compound  symmetry  system  theory  remark  result
Si0.5Ge0.5(100)-2×1 with 1 ML of H (one on every dimer atom)  -  C atom (in C6H18HfN3; bonded to 3 H and N; one of 6 alike) of the adsorbed product of the step Si-H* + Hf(NMe2)4 → Si-Hf(NMe2)3* + HNMe2, surface coverage 0.82 nm⁻²  r2SCAN ΔSCF on r2SCAN+rVV10 geometries  not checked against measurements; one random arrangement of the alloy; the product may have lower forms  C 1s CLS vs. the C site with one N and 3 H as bonded neighbours in gas-phase TDMAHf -0.18 eV; ΔBE_initial(C 1s) relative to C bound to 3 H and N in gas-phase TDMAHf 0.86 eV; screening component of ΔEB(C 1s) vs. C bound to 3 H and N in TDMAH vapor -1.04 eV
sulfur impurity at a Σ13 (320)/[001] symmetric tilt grain boundary in face-centered cubic copper  -  replacing Cu, 1.45 solute atoms per nm²  LAK + Landauer transport  the same calculation in r2SCAN missed its lab check on pure metals' clean boundaries; may not be converged  solute-induced increase in specific grain boundary resistance 0.219 fΩ m²; Sharvin-corrected specific resistance 0.339 fΩ m²; R̄ 28.3 %; area-normalised Landauer conductance, G/A 0.8331 ×10¹⁵ S/m²
monoclinic β-Ga2O3 (C2/m) with 4.17% of the Ga atoms replaced by Mo (1.6×10²¹ cm⁻³)  -  ordered neutral dopants, site CN = 6 (O neighbors), undoped-host lattice (r2SCAN), w/o SOC  HSE06 on r2SCAN geometries  not checked against measurements  calculated mean energy of the second-lowest majority-spin impurity band in the gap (above the valence band edge) 2.71 eV; calculated bottom of the second-lowest majority-spin impurity band in the gap (above the valence band edge) 2.64 eV; calculated top of the second-lowest majority-spin impurity band in the gap (above the valence band edge) 2.76 eV; filling of the second-lowest majority-spin impurity band in the gap 100 %; share on Mo of the second-lowest majority-spin impurity band in the gap 78 %; proportion of the second-lowest in-gap impurity band localised on the neighbours of Mo (majority spin) 15 %
N2H4 on Ir(111) with one fcc-hollow O per four surface Ir atoms in a (2×2) arrangement  -  molecularly adsorbed at 0.98 per nm²  vdW-DF2  not checked against measurements  energy of adsorption, negative when adsorption is favorable -1.36 eV
monoclinic Nb2Se  C2/m, No. 12  r2SCAN-relaxed structure, b < c < a  PBEsol + Boltzmann transport with a constant mean free path  the same calculation in r2SCAN missed its lab check  295 K ordinary Hall coeff. (low field, avg. over directions, − for electrons, + for holes) -6.11 ×10⁻¹⁰ m³/C
Si dangling bond back-bonded to three Si atoms near the Al2O3/Si(001) interface  -  0.9 Å into the Si from interface 1, the upper (001) face of Si against Al2O3, total charge 0, reaction: Si• + HF → Si-F + H  DFT (r2SCAN)  one path at one site in one model; the start was held apart, and is no minimum; the released atom ends up bonded, not free; the path dips below its start; not checked against measurements  initial-state energy, EIS, with the lone neutral dangling bond and HF in the gas phase as the energy zero -0.38 eV
polar orthorhombic (Pca21) HfO2 with In on 6.25% of the cation sites and compensating vacancies on 1.56% of the O sites  -  (111) layer biaxially strained by -2%, one Hf30In2O63 quasirandom cell, no configurational averaging  r2SCAN+rVV10  not checked against measurements  cell parameter a 5.193 Å; b lattice parameter 4.993 Å; c 5.031 Å
reaction Ni(tmeda)Cl2* + Al* → Ni(tmeda)Cl* + AlCl* on Al/Ni-terminated NiAl(110)  -  tmeda: tetramethylethylenediamine  rev-vdW-DF2  this method missed its lab check  activation barrier from reactants adsorbed at infinite separation 0.13 eV
gaseous Mo(NtBu)⁻  -  quartet, anion of: (tert-butylimido)molybdenum  ωB97X-D3(BJ)  -  internuclear separation R(Mo–N) 1.755 Å
gas-phase dissociative electron attachment e⁻ + W(OMe)2 → W(OMe)⁻ + OCH3  -  -  ωB97M-V//ωB97X-D3(BJ)  not checked against measurements; a ground state's spin is unsure  thermodynamic threshold (T = 0 K) 4.42 eV
pristine MgO(100) surface  -  reaction Mg* + Al(C2H5)3(g) → [1 Al in Mg's place, with 1 C2H5 adsorbed]* + Mg(C2H5)2(g) at a top Mg atom (originally bonded to 5 O), surface unit cell of 1.41 nm²  HSE06-D3(BJ)//r2SCAN+rVV10  not checked against measurements  calculated reaction energy of the conversion reaction 1.09 eV
coherent epitaxial Cu film on Ir(111)  -  2-monolayer film  r2SCAN+rVV10  -  work function Φ 4.48 eV; shortest bond from the contact layer to a substrate Ir atom 2.62 Å; q_Bader per atom (first layer) 0.16 e; surface-layer spin moment per atom, magnitude, from Hirshfeld analysis 0.00 μ_B; surface-layer d-band centre with respect to the Fermi level -2.38 eV